DFT results

| crystal | functional | remark | activation energy Ea (reference: reactants adsorbed separately) [eV] |
|---|---|---|---|
| *Al(N(CH3)2)2 + *RhCl(PF3)2 → *Al(N(CH3)2)2Cl + *Rh(PF3)2 step over the Al–Rh-terminated RhAl (110) facet | RPBE//rev-vdW-DF2 | only an estimate, as no saddle converged; further bonds break past the saddle | 1.54 |